Calculated properties

| Compound | Symmetry | Method | Result |
|---|---|---|---|
| Sc2RhO5 | C2/c | r2SCAN | density 5.07 g/cm³; energy above competing phases 96 meV/atom; cohesive energy 6.14 eV/atom; states at Fermi level 0.10 per eV per atom |
| Ti2ReO6 | No. 14 | r2SCAN | density 6.55 g/cm³; energy above competing phases 36 meV/atom; cohesive energy 6.50 eV/atom |